[PET-OMAD-S (machine-learned potential)] Mg2ZnN2 [I4/mmm], (100)-oriented surface, 9.4 Å thick film: surface energy = 1.6 J/m2
[GGA-PBEsol] BaAuAl2Ge [I4mm], (100) surface, 6.6 Å film: work function = 3.6 eV
[HSE12s] TiV7O16 [P1] (remark: doubtful: it includes the strain energy of another functional's geometry): energy of mixing from TiO2 and VO2 in the Pbca structure = 2.931 meV/atom
[vdW-DF-C09] In5GaP3As3 [Cm], neutral indium vacancy (site 3 of 5), vs. pure elements, 36 atoms/cell (remark: doubtful: it includes the strain energy of another functional's geometry): formation energy = 3.4 eV
[HSE] Fe4Co [P-3m1], (10-10)-oriented surface, 6.3 Å thick film (remark: doubtful): work function = 4.6 eV
[GGA-PBEsol] Mg2SeS [Fmm2]: computed band gap = 2.7 eV
[HSE] MgRhCu2 [P4/mmm], neutral interstitial hydrogen, vs. pure elements, 32 atoms/cell (remark: doubtful: it includes the strain energy of another functional's geometry): formation energy = -0.5 eV
[EAM (force field)] Fe3Pd4Ni2 [C2/m]: bulk modulus = 166 GPa
[r²SCAN] Ba2Sr2Ca3 [P-1]: lattice constant a = 4.071 Å, lattice constant b = 10.14 Å, lattice constant c = 10.31 Å, density = 2.597 g/cm³, mean distance to the nearest neighbour = 3.990 Å, shortest distance between two atoms = 3.969 Å
[r²SCAN] MnV2ZrO6 [R3], neutral interstitial hydrogen, 40 atoms per supercell: largest shift of a host atom = 0.175 Å
[WC] Mg2CdHgSe4 [I-4]: electron effective mass = 0.12 m_e
[GGA-PBEsol] Ba2TiMnSe6, (10-10) film, about 12 Å thick, with S for the outermost Se: magnetic moment = 0.3 μB/atom
[LDA] Bi2Al4O9 [Pbam], hydrogen-for-oxygen substitution (site 3 of 4), 1-in-18 replacement (remark: doubtful: it includes the strain energy of another functional's geometry): substitution energy = 5.9 eV
[optPBE-vdW] Mg3Ga2Si3N8 [P-4], neutral gallium vacancy (site 1 of 2), vs. pure elements, 32 atoms/cell (remark: doubtful: it includes the strain energy of another functional's geometry): formation energy = 7.3 eV
[HSEsol] rutile SnO2, (101)-oriented surface, 13.3 Å thick film: electron affinity = 6.1 eV [expt.: SnO2 (P42/mnm): electron affinity = 4.9 eV]
[optB88-vdW] TiMoC, (11-20) slab, thickness ~8 Å, Zr replacing the outermost Ti atoms: work function = 3.2 eV
[GGA-PBEsol] TaNbNi [Fddd], (100)-oriented surface, 7.5 Å thick film: work function = 4.4 eV
[MACE-MPA-0 (machine-learned potential)] SrZn4Si3 [P4/mmm], neutral Si-on-Zn antisite, 32-atom cell, from the pure elements: formation energy = 0.8 eV
[GGA-PBEsol] In2GeSTe2 [I4mm], bromine-for-sulfur substitution, 1-in-5 replacement: lattice constant a = 4.217 Å, lattice constant c = 17.76 Å, mean distance from the doped site to its 6 nearest neighbours = 3.118 Å, change in volume per atom = 2.282 %
[HSE] Rb2PdF2Cl2 [Cmmm] (remark: doubtful): computed widest gap near the Fermi level = 3.342 eV
[r²SCAN] MgPd3P [P21/m], (010) surface, 5.9 Å film: surface energy = 1.1 J/m2
[r²SCAN] Lu8C3N [R-3m]: density of states within about 0.4 eV of the Fermi level = 0.495 states/eV per atom
[HSE] Na3Ca2TaO6 [Fddd], chlorine-for-oxygen substitution (site 1 of 2), 1-in-12 replacement: computed widest gap near the Fermi level = 4.106 eV, computed gap between filled and empty levels = 1.054 eV, net spin moment of the cell = 1 μB
[HSE12] SrCa7 [Fm-3m]: density of states within about 0.4 eV of the Fermi level = 0.857 states/eV per atom
[HSE] CsRb3Pt2Bi4 [Amm2]: computed band gap = 0.8 eV
[GGA-PBEsol] Sc4RuCo [I422]: density of states within about 0.4 eV of the Fermi level = 1.024 states/eV per atom
[r²SCAN] Au2SiTe4, (101) slab, ~10 Å thick, indexed on the ordered crystal's axes, outermost Te replaced by Se: work function = 5.3 eV
[rVV10] GaS [R-3m], Pd substituting for S, 1 in 14: substitution energy = 1.9 eV
[LDA] BaCa [R-3m], Y substituting for Ca, 1 in 16: density of states within about 0.4 eV of the Fermi level = 1.574 states/eV per atom
[TM] ZrAg2 [I4/mmm], (100)-oriented surface, 8.8 Å thick film (remark: doubtful: it includes the strain energy of another functional's geometry): surface energy = 2.0 J/m2
[r²SCAN+rVV10] TiHf6Zr2 [Amm2]: volume = 21 Å³/atom
[HSE] TaIr4Al5 [P4/mmm], hafnium-for-tantalum substitution, 1-in-4 replacement: density of states within about 0.4 eV of the Fermi level = 0.167 states/eV per atom